Computed values

Within r²SCAN+rVV10, pinacolborane adsorbed on methylated amorphous SiO2 with 2.8 × 10¹⁴ Si-CH3/cm² and 1.4 × 10¹⁴ OH/cm² (SiOCH model) (slab cell with a surface area of 1.45 nm²) (remark: not checked against measurements; one patch of a glass that a learned potential made; the slab may have a lower form) is found to have a molecular adsorption energy, E(surface + molecule) − E(surface) − E(molecule) of -0.77 eV.

Within HSE06-D3(BJ)//r²SCAN+rVV10, H2O adsorbed on a full inhibitor layer of benzenethiol (bound by PhSH + NH2* → C6H5S* + NH3; 3.4 per nm²) on amorphous Si3N4 with 4.3 NH2 and 4.3 NH per nm² (1.16 nm² cell) (remark: r2SCAN+rVV10 missed its lab check on layers' densities and losses; one patch of a glass that a learned potential made; the slab has a lower form) is found to have a molecular adsorption energy, E(surface + molecule) − E(surface) − E(molecule) of -0.30 eV.

Within rev-vdW-DF2//r²SCAN+rVV10, bis(diethylamino)silane adsorbed on a full inhibitor layer of (dimethylamino)trimethylsilane (bound by SiMe3(NMe2) → SiC5H14N* + ½ H2; 2.0 per nm²), less one molecule per cell, on pristine W(110) (slab cell with a surface area of 1.48 nm²) (remark: not checked against measurements) is found to have a molecular adsorption energy, E(surface + molecule) − E(surface) − E(molecule) of -3.18 eV.

MoCl5 adsorbed on pristine Ru(0001) (slab cell with a surface area of 1.01 nm²) was studied in optB88-vdW//r²SCAN+rVV10 (remark: not checked against measurements), where its molecular adsorption energy, E(surface + molecule) − E(surface) − E(molecule) equals -5.10 eV.